the reaction MoOCl4* → MoOCl3* + Cl* on Mo(321) precovered with 10.8 H per nm², 1.11 nm² cell / harmonic transition-state theory on optB88-vdW//rev-vdW-DF2 (remark: the same calculation in rev-vdW-DF2 missed its lab check on clean surfaces' barriers; it may split as it lands; may be too fast, as any rise to the separated fragments isn't counted) / log10 of the forward rate constant in s⁻¹ (200 °C): 12.6 / log10 of the forward rate constant in s⁻¹ (300 °C): 12.6 / log10 of the forward rate constant in s⁻¹ (400 °C): 12.6
methylated a-SiO$_{2}$ (SiOCH model) with 2.8 Si-CH$_{3}$ and 1.4 OH per nm², SnCl4 adsorbed, 10 Pa gas pressure, 1.45 nm² cell / transition-state theory on optB88-vdW//r2SCAN+rVV10 (remark: not checked against measurements; one patch of a glass that a learned potential made; the slab may have a lower form) / log10 of the equilibrium fractional coverage by the intact molecule, ignoring reactions (250 °C): -7.4
IGZO (InGaZnO$_{4}$) [#10], (Hf$_\text{In}$ + Va$_\text{In}$) complex, Ga and Zn ordered in rows, charge -1, spin 1/2, on the In site with 6 O at a mean 2.19 Å and the In site with 6 O at a mean 2.19 Å, about C1 symmetry, nucleus: In with 6 O at 2.13 to 2.21 Å, 5.06 Å from the atom with the most spin / HSE06 hybrid DFT (remark: the isotropic part lacks core polarization) / principal ¹¹⁵In hyperfine value (smallest in size): -5.51 MHz / principal ¹¹⁵In hyperfine value (middle in size): -6.21 MHz / principal ¹¹⁵In hyperfine value (largest in size): -6.40 MHz
TaOBr⁺ + O + 2e⁻ channel in electron ionization of gaseous TaO$_{2}$Br / r2SCAN-D4//ωB97X-D3(BJ) (remark: not checked against measurements) / thermochemical threshold energy at 0 K: 14.87 eV
beta-gallium oxide, point defect Cu$_\text{Ga}$, defect density 1e20 cm⁻³, oct. Ga site, charge state 0, 2S = 2 / HSE06 (partly with r2SCAN force constants) + T-matrix and Boltzmann transport (remark: the same calculation in r2SCAN missed its lab check; leaves out scattering by the defect's spin or reorientation) / mean phonon-defect scattering rate from the mass change alone (1.5 THz): 0.0033 ns⁻¹ / mean phonon-defect scattering rate from the mass change alone (2 THz): 0.013 ns⁻¹ / mean phonon-defect scattering rate from the mass change alone (3 THz): 0.071 ns⁻¹ / mean phonon-defect scattering rate from the mass change alone (4 THz): 0.66 ns⁻¹ / mean phonon-defect scattering rate from the mass change alone (6 THz): 0.89 ns⁻¹
free-standing HfO$_{2}$ slab (parent phase: monoclinic P21/c, orientation: (111), cation layers: 5), surface substitution 3 O → 2 N, coverage 1 per 49 Å² on each side / LDA on r2SCAN+rVV10 geometries (remark: not checked against measurements) / surface energy (mean of both faces, relative to the crystal and free NH3 and H2O at 0 K): 3.38 J/m2 / energy relative to the bulk monoclinic (P21/c) phase and free NH3 and H2O at 0 K: 1026.5 meV per cation / energy change from the bare film (per 3 O replaced by 2 N, taking up NH3 and giving off H2O, negative if favorable): 5.279 eV / magnitude of the difference between its faces' vacuum levels: 0.00 eV
rearranged form of amorphous Si3N4 with F and NH, after replacing 1.7 N per nm² by 3 F each, 1.16 nm² surface cell / HSE06//r2SCAN+rVV10 (remark: a rebuilt layer, which a real surface needn't reach; one patch of a glass that a learned potential made) / highest occupied level of the slab's upper half (relative to vacuum): -7.32 eV / lowest unoccupied level of the slab's upper half (relative to vacuum): -1.98 eV
H-terminated Si(100)-(2×1) (one H per dimer atom), band of the scissor of CH2 bonded to two C (mixed with the antisymmetric deformation of CH3 bonded to O; one mode per cell) at the reacting site after the step Si-H* + Si(nPr)(OMe)3 → Si-Si(nPr)(OMe)2* + MeOH, cell area 1.2 nm² / GGA-PBEsol (remark: not checked against measurements; the product may have lower forms) / infrared intensity (per cell, field normal to the surface): 0.7 km/mol
CH$_{2}$CHC(C)O* dissociation to CHCHC(C)O* + H* at the (10$\bar{1}$5) surface of ruthenium / optB88-vdW//rev-vdW-DF2 (remark: the same calculation in rev-vdW-DF2 missed its lab check) / activation barrier from the adsorbed reactant: 1.00 eV
aqueous [WF$_{7}$]⁻ ion, capped octahedral, singlet / B3LYP-D4/C-PCM with no outer waters / zero-point energy: 42.0 kJ/mol / harmonic wavenumber of the symmetric stretch of the bonds to W: 681 cm-1 / coordination number of W: 7
gas-phase electron-impact dissociative ionization e + Co(SiCl$_{3}$)(CO)$_{3}$ → Co(SiCl$_{3}$)(CO)$_{2}$⁺ + CO + 2e / PBE0-D3(BJ)//ωB97X-D3(BJ) (remark: not checked against measurements; the double hybrid and the other functionals disagree) / thermochemical threshold energy at 0 K: 8.60 eV
reaction Ir(acac)3* → Ir(CH3C(O)CC(CH3)O)(acac)2* + H* on Ir(111) precovered with 7.4 Si per nm², 1.61 nm² cell, acac: acetylacetonate / rev-vdW-DF2 (remark: this method missed its lab check on clean surfaces' barriers) / activation barrier from the adsorbed reactant: 0.85 eV / energy of the transition state relative to the gas-phase reactant: -1.29 eV / energy of the transition state less that on the clean surface, both relative to the gas: 0.44 eV